[PBEsol] orthorhombic titanium disilicide [No. 70], palladium atom occupying a titanium lattice site, lattice parameters ordered a < b < c (remark: not checked against measurements): formation energy relative to that of Pd's most stable site (extreme Ti-rich limit, where a native defect costs no energy) = 1.24 eV, formation energy relative to that of Pd's most stable site (extreme Si-rich limit, where a native defect costs no energy) = 0.00 eV, formation energy relative to that of Pd's most stable site (chemical potentials midway between their two extremes) = 0.00 eV
[r2SCAN] NiAl [Pm-3m], Pd on Ni's site (remark: not checked against measurements): formation energy relative to that of Pd's most stable site (extreme Ni-rich limit, where a native defect costs no energy) = 0.09 eV, formation energy relative to that of Pd's most stable site (extreme Al-rich limit, where a native defect costs no energy) = 0.00 eV, formation energy relative to that of Pd's most stable site (chemical potentials midway between their two extremes) = 0.00 eV
[RPBE] NiSi [Pnma], Pd on Si's site (remark: not checked against measurements): formation energy relative to that of Pd's most stable site (extreme Ni-rich limit, where a native defect costs no energy) = 0.00 eV, formation energy relative to that of Pd's most stable site (extreme Si-rich limit, where a native defect costs no energy) = 3.48 eV, formation energy relative to that of Pd's most stable site (chemical potentials midway between their two extremes) = 1.61 eV
[RPBE] tetragonal moly disilicide [No. 139], palladium atom occupying a molybdenum lattice site (remark: not checked against measurements): formation energy relative to that of Pd's most stable site (extreme Mo-rich limit, where a native defect costs no energy) = 3.42 eV, formation energy relative to that of Pd's most stable site (extreme Si-rich limit, where a native defect costs no energy) = 0.00 eV, formation energy relative to that of Pd's most stable site (chemical potentials midway between their two extremes) = 0.00 eV
[r2SCAN] cubic scandium trialuminide [No. 221], palladium atom occupying a scandium lattice site (remark: not checked against measurements): formation energy relative to that of Pd's most stable site (extreme Al-rich limit, where a native defect costs no energy) = 0.00 eV, formation energy relative to that of Pd's most stable site (extreme Sc-rich limit, where a native defect costs no energy) = 3.41 eV, formation energy relative to that of Pd's most stable site (chemical potentials midway between their two extremes) = 1.68 eV